DFT results

Q: What does r2SCAN+rVV10 give for Aea2 Si2CN4(100) on P41212 SiO2(100)?
A: The shortest distance across the interface is 1.63 angstrom.

Task: estimate the r2SCAN+rVV10 with HSE06 band edges result for a bilayer with ZrS3 on top of PtTeSe.
Answer: conduction band offset of the top layer with respect to the bottom layer -0.112 eV